Simulation summary

| compound | system | theory | result |
|---|---|---|---|
| P21/c monoclinic Hf0.5Zr0.5O2 with cation-site Gd (12.5%) and anion-site F (6.25%) | stress-free, Hf14Zr14Gd4O60F4 SQS supercell, one configuration | r2SCAN+rVV10 | O effective coordination number 3.4; mean bond length at O sites 2.146 Å; F effective coordination number 2.8; mean bond length at F sites 2.216 Å |
| non-polar orthorhombic (Pbcn) Hf0.75Zr0.25O2 with Sc on 12.5% of the cation sites and compensating vacancies on 3.12% of the O sites | stress-free, one quasi-random Hf21Zr7Sc4O62 cell | r2SCAN+rVV10 | O effective coordination number 2.9; mean bond length at O sites 2.080 Å |
| polar orthorhombic (Pca21) HfO2 with Ca on 3.12% of the cation sites and Ta on 6.25% of the cation sites | stress-free, Hf29Ta2CaO64 SQS supercell, one configuration | r2SCAN+rVV10 | O effective coordination number 3.4; mean bond length at O sites 2.125 Å |
| zinc blende AlN with Ca on 2.08% of the cation sites and O on 2.08% of the anion sites | stress-free, one quasi-random Al47CaN47O cell | r2SCAN+rVV10 | O effective coordination number 3.5; mean bond length at O sites 1.910 Å |